Within r2SCAN, intermetallic Sr2Au2Ga [C2/m] is found to have a (ρλ)_max (worst transport axis) of 38.0 ×10⁻¹⁶ Ω m².
Within r2SCAN, intermetallic YAg6Al2 [P4/mmm] is found to have a (ρλ)_max (worst transport axis) of 13.5 ×10⁻¹⁶ Ω m².
intermetallic MnNiPdAl [I-4m2] was studied in r2SCAN, where its (ρλ)_max (worst transport axis) equals 12.5 ×10⁻¹⁶ Ω m² and its transport spin polarisation equals 55 %.
Sr3MgZn8 [R3m] was studied in r2SCAN, where its (ρλ)_max (worst transport axis) equals 19.1 ×10⁻¹⁶ Ω m².
Within r2SCAN+rVV10, Bi3Sb2Te2 [C2/m] is found to have a (ρλ)_max (worst transport axis) of 103 ×10⁻¹⁶ Ω m².
PdNF [P-1] was studied in r2SCAN+rVV10, where its (ρλ)_max (worst transport axis) equals 128 ×10⁻¹⁶ Ω m².
Within r2SCAN, intermetallic Y4Co3Ni [Pmm2] is found to have a (ρλ)_max (worst transport axis) of 69.9 ×10⁻¹⁶ Ω m².
Within r2SCAN, YScZn2 [P4/mmm] is found to have a (ρλ)_max (worst transport axis) of 12.7 ×10⁻¹⁶ Ω m².
Within r2SCAN, Ti4C2O [C2/m] is found to have a (ρλ)_max (worst transport axis) of 29.2 ×10⁻¹⁶ Ω m².
Within r2SCAN+rVV10, InTe3 (indium telluride) [Cmcm] is found to have a (ρλ)_max (worst transport axis) of 85.0 ×10⁻¹⁶ Ω m².
Within r2SCAN, Ca2Rh4PtSb3 (calcium rhodium platinum antimonide) [P-4m2] is found to have a (ρλ)_max (worst transport axis) of 27.6 ×10⁻¹⁶ Ω m².
intermetallic Sr3MgZn [Cmcm] was studied in r2SCAN, where its (ρλ)_max (worst transport axis) equals 28.1 ×10⁻¹⁶ Ω m².